Calculated properties

When Cl substituting for W at the (211) twin boundary in C11b WSi2 (one solute atom per 0.85 nm²) is calculated with PBEsol (remark: not checked against measurements), the Rice-Wang change in the work of separation per solute atom (negative if embrittling) (solute at its most stable site on either fracture surface) is -4.89 eV.
When P_Si at the (011) twin boundary of MnP-type NiSi (A = 0.66 nm² per solute) is calculated with PBEsol (remark: not checked against measurements), the Rice-Wang change in the work of separation per solute atom (negative if embrittling) (solute at its most stable site on either fracture surface) is -0.65 eV.
When Mn solute at the Σ9(114)[1-10] STGB in fcc Cu (A = 1.08 nm² per solute) is calculated with PBEsol (remark: only its sign in r2SCAN was checked against measurements), the Rice-Wang change in the work of separation per solute atom (negative if embrittling) (solute left where the cleavage finds it) is 0.16 eV.
We ran PBEsol on S substituting for Si at the metastable form of the coincidence interface of C54 TiSi2(001) with N-terminated TiN(111) (1.38 nm² per solute atom, 7:19 coincidence of surface unit cells, 4.2° in-plane rotation, strain in TiN of -3.1% and -3.6%, a-axis shortest and c-axis longest) (remark: the same calculation in r2SCAN missed its lab check; an idealized interface, with no sites tried inside the TiN; the clean interface may be only metastable; the conductor would break within itself first; the fracture surfaces are metastable) and found that its Rice-Wang change in the work of separation per solute atom (negative if embrittling) (solute on the TiSi2 fracture surface) is -1.88 eV.
We ran RPBE on N solute at the (11-22)[1-100] symmetrical tilt grain boundary in hcp Ru (A = 0.95 nm² per solute) (remark: only its sign in r2SCAN was checked against measurements) and found that its Rice-Wang change in the work of separation per solute atom (negative if embrittling) (solute left where the cleavage finds it) is -2.12 eV.
When Cl at the Σ5 (001) twist boundary in face-centred cubic Ir (A = 0.74 nm² per solute) is calculated with r²SCAN (remark: only its sign was checked against measurements), the Rice-Wang change in the work of separation per solute atom (negative if embrittling) (solute at its most stable site on either fracture surface) is -4.59 eV and the change in the work of separation per area (solute at its most stable site on either fracture surface) is -0.99 J/m².
When Cl impurity at the Σ9 (221)[1-10] symmetric tilt grain boundary in body-centered cubic Mo (A = 0.89 nm² per solute) is calculated with RPBE (remark: only its sign in r2SCAN was checked against measurements), the Rice-Wang change in the work of separation per solute atom (negative if embrittling) (solute at its most stable site on either fracture surface) is -4.25 eV.
We ran RPBE on the Σ5 (310)[001] symmetric tilt coincidence-site-lattice boundary in CsCl-type IrAl with Cu occupying the Ir site (A = 0.85 nm² per solute) (remark: not checked against measurements) and found that its Rice-Wang change in the work of separation per solute atom (negative if embrittling) (solute left where the cleavage finds it) is -0.16 eV.